Computed values

- Ru2Ni3PtAl6 (P4/mmm): r2SCAN C33 323.4 GPa, C44 110.2 GPa, νH 0.283, speed of sound (longitudinal, polycrystalline) 6.361 km/s, transverse wave speed cT in a polycrystalline solid 3.501 km/s, elastic-constant Debye temperature TD 497.1 K
- SrGeCl6 (Fm-3m): r2SCAN electron band mass 0.51 m₀
- ZnCdMg2O4 (Pm), +1.6% uniaxial strain along [100], other dimensions held: PBEsol frequency of the lowest Γ-point optical mode (negative values denote imaginary frequencies) 74.00 cm^-1, direction-averaged optical dielectric constant 4.098, orientationally averaged refractive index in the long-wavelength limit 2.025
- Ga2CdSc2 (P4/mbm): SevenNet-l3i5 (machine-learned potential) polycrystalline shear modulus in the Voigt-Reuss-Hill approximation 26.31 GPa, isotropic Young's modulus in the Voigt–Reuss–Hill (VRH) scheme 71.04 GPa, C11 112.5 GPa, C12 60.64 GPa, C13 69.61 GPa, C33 89.70 GPa